DFT results

With r²SCAN+rVV10, we obtain for a surface Ru atom (bonded to 6 Al and 4 Ru, and to C and O of the adsorbate; 0.1 Å above the adsorbate-free surface's top heavy atom; one of 3 alike) beside intact adsorbed tricarbonyl(2,3-dimethylbutadiene)ruthenium on clean (110) surface of RuAl (1.00 nm⁻² coverage) (remark: at best metastable, as a reacted form is lower) a shortest Ru–Al bond length of 2.57 angstrom, a d_max(Ru–Al) of 2.66 angstrom, a shortest Ru-Ru bond distance of 2.92 angstrom, a Ru-Ru bond length (max) of 3.04 angstrom, a length of the Ru-C bond to the adsorbed species of 2.17 angstrom and a length of the Ru-O bond to the adsorbed species of 2.22 angstrom.